DFT results

We ran r2SCAN+U+rVV10 on VLiH₄P₄O₁₄ in P1̄, #2 and found that its distance to the next valence band of its spin is 0.17 eV.
When PuRhInO₆ in P3̄1c, #163 is calculated with DFT-r2SCAN, the distance to the next valence band of its spin is 0.38 eV.
We ran r2SCAN+U on HfCrBiO₆ in P4₂nm, #102 and found that its distance to the next valence band of its spin is 0.00 eV.
When RhNiCa₂O₆ in P2₁/c, #14 is calculated with r2SCAN+U, the distance to the next valence band of its spin is 0.00 eV.
When HfCrF₆ in I4/mmm, #139 is calculated with r2SCAN+U, the distance to the next valence band of its spin is 1.14 eV.
When VScY₂O₆ in R3, #146 is calculated with r2SCAN+U, the distance to the next valence band of its spin is 0.02 eV.
We ran r2SCAN+U on CoCO3 in R-3c and found that its distance to the next valence band of its spin is 0.22 eV.
When MnLi₆S₄ in P4₂/nmc, #137 is calculated with DFT-r2SCAN, the distance to the next valence band of its spin is 0.00 eV.
We ran DFT-r2SCAN on AgBa₂F₈ in Immm, #71 and found that its distance to the next valence band of its spin is 0.00 eV.
When CuSr₂O₂ICl in I4mm, #107 is calculated with r2SCAN+rVV10, the distance to the next valence band of its spin is 0.61 eV.
When CuRuO3F in P-1 is calculated with DFT-r2SCAN, the distance to the next valence band of its spin is 0.00 eV.
We ran r2SCAN+U on Fe₄K₁₄O₁₃ in P2₁/c, #14 and found that its distance to the next valence band of its spin is 0.00 eV.